DFT (PBEsol) predicts that neutral interstitial oxygen (Oᵢ) in Cu₂Zn in I4/mmm (simulation box of 27 atoms) has a density of states within about 0.4 eV of the Fermi level of 0.266 states/eV per atom.